DFT results

r2SCAN run on Ca₂Zn₄AlGa₃ (space group C222) finished: formation energy = -0.36 eV per atom
LDA run on Zn₃In₂O₆ (space group R3m), +1.5% biaxial strain in the (0001) plane finished: calculated band gap = 0.53 eV [experiment: unstrained Zn3In2O6 (lamellar, wurtzite-type ZnO slabs interspersed with InO3 lamella, R-3m): band gap = 2.6 eV]